Calculated properties

Task: estimate the r²SCAN+rVV10 result for AgScSeS (R3m).
Answer: shear modulus 20 GPa and Young's modulus 54 GPa

Q: What does HSE06 give for kesterite Cu2ZnGeS4 (I-4)?
A: The formation energy is -0.59 eV per atom.

Task: estimate the r2SCAN result for Ti2NbCN2 (R-3m).
Answer: spread of the superconducting gap over the Fermi surface in r2SCAN 73 %, coherence length without defects in r2SCAN 72 nm, London penetration depth without defects in r2SCAN 89 nm, product of λ and the phonons' mean square energy in r2SCAN 838 meV² and logarithmic mean energy of the phonons that couple in r2SCAN 29.0 meV

Q: What does full matrix elements in PBEsol, on HSE06's bands give for Th3P4-type Ti3N4 (No. 220) (carriers: electrons)?
A: The electron mobility from full matrix elements is 420 cm²/(V s).